DFT results

HSE06 predicts that BaZnS2O8 (P-3, no. 147) has a theoretical smallest direct gap of 7.600 eV and a hole mass (harmonic mean over directions) of 1.885 m_e.
HSE06 predicts that Ca2Ti2As2OCl2 (I4/mmm, no. 139) (under biaxial strain of +1.5% in the (001) plane) has a magnetic moment of 0.2 μB/atom.
HSE06 gives InGaSTe (Ima2, no. 46) (external pressure of 4.5 GPa) a theoretical band gap of 0.3 eV.
HSE06 gives Mg2Pd5P2 (P4/mmm, no. 123) a theoretical band gap of 0.0 eV.
WC predicts that indium selenoiodide (P3m1, no. 156) has an electron effective mass of 0.44 m_e.
PBEsol predicts that Mg3Y2CuAu (P1, no. 1) has a formation energy of -0.3 eV/atom.
PBEsol predicts that Li2MnZrSe4 (P2/m) (spins alternating (100) planes) has a density of states within about 0.4 eV of the Fermi level of 0.248 states/eV per atom, a largest spin moment on one atom of 4.002 μB and an energy relative to the ferromagnetic start of -22.36 meV per Mn atom.
AM05 predicts that Mg3ZnIn2P2N8 (P1, no. 1) (remark: doubtful) has a hole mass (harmonic mean over directions) of 1.306 m_e.
r²SCAN gives WCo3Ni4 (I4/mmm, no. 139) a magnetic moment of 0.8 μB/atom.
PBEsol gives NpGa2 (Fd-3m) a volume of 18 Å³/atom.
r²SCAN gives Sr3Ta2O8 (R-3m, no. 166) (-1% uniaxial strain parallel to [1-100]) a volume of 16 Å³/atom.
PBEsol+DMFT predicts that Co2PdFe4 (I4mm, no. 107) (under biaxial strain of -0.8% in the (110) plane) has a largest lasting moment of a d shell in the paramagnet of 2.471 μB and a largest instantaneous moment of a d shell of 2.727 μB.
TM predicts that Sc3HfN4 (Cmmm, no. 65) (-1% uniaxial strain parallel to [001]) has a density of states within about 0.2 eV of the Fermi level of 0.141 states/eV per atom.
HSEsol gives K2TeBr4I2 (C2/m, no. 12) ((010) in-plane biaxial strain of -3%, no out-of-plane cell relaxation) a theoretical band gap of 2.3 eV.
PBEsol gives Ni2AgCu5 (C2/m, no. 12) (under biaxial strain of +1% in the (010) plane) a magnetic moment of 0.0 μB/atom.
PBEsol+SOC gives CoNiCu (P3m1, no. 156) a theoretical band gap of 0.0 eV.
PBEsol gives VHfS4 (I-4) (spins alternating (101) planes) a density of 4.095 g/cm³ and a mean distance to the nearest neighbour of 2.226 Å.
PET-OMAD-S (machine-learned potential) gives AgCu (P4/mmm) (-1% uniaxial strain along [100]) an energy relative to the unstrained cell of 0.439 meV/atom and a uniaxial stress, positive in tension of -1.052 GPa.
vdW-DF-cx gives Mn3Pd7 (C2/m, no. 12) (in the ferromagnetic phase) (remark: doubtful: it includes the strain energy of another functional's geometry) a formation energy of -0.2 eV/atom.
QSGW gives lanthanum fluoride (P63/mmc, no. 194) (-1% uniaxial strain parallel to [0001]) an onset of strong absorption (10 per μm) of 13.15 eV, a reflectance at 589 nm of 4.423 %, a refractive index at 589 nm of 1.533, an extinction coefficient at 589 nm of 0.000, a refractive index at 193 nm of 1.583 and an extinction coefficient at 193 nm of 0.000. When unstrained LaF3 (P-3c1) is measured, the refractive index is 1.615 (single crystal, at 442 nm, 300 K).
SevenNet-0+D3(BJ) (machine-learned potential) predicts that Cd5HgS5Te (P3m1) (at 2 GPa) has a volume of 26 Å³/atom.
MACE-MPA-0 (machine-learned potential) gives MgCo2In (P4/mmm) (remark: without LO-TO splitting) a highest zone-center phonon of 287 cm-1.
PBEsol predicts that In4SnS4 (Pa-3) has a hole mass (harmonic mean over directions) of 0.482 m_e.
r²SCAN predicts that Sr4TiGeO8 (Cmmm, no. 65) (fixed Sr4SiGeO8 cell) (remark: doubtful) has an electron effective mass of 1.62 m_e.
PBEsol gives NbCo3Si4 (R3, no. 146) a volume of 12 Å³/atom.
PBEsol0 predicts that Ba4BiTe2Br (I4/mmm) has a theoretical smallest direct gap of 1.720 eV.
SevenNet-0 (machine-learned potential) gives Fe3As (Pm-3n, no. 223) a formation energy of -0.1 eV/atom.
SOGGA gives Mn4P3 (C2/m, no. 12) a magnetic moment of 1.2 μB/atom.
HSE06+D3(BJ) gives arsenic monosulfide (C2/c, no. 15) (remark: doubtful) an electron effective mass of 0.63 m_e.
HSE06@PBE predicts that a sheet of Hg6TeS3Se2 (+2.4% biaxial strain in its plane) (remark: doubtful) has an electron affinity of 4.8 eV.
r²SCAN gives ordered Cd0.25Hg0.75S (Pc, no. 7) a formation energy of -0.3 eV/atom.
PBEsol gives Ti2Ta2Ru2Co3Ni3 (R3m) a volume of 13 Å³/atom.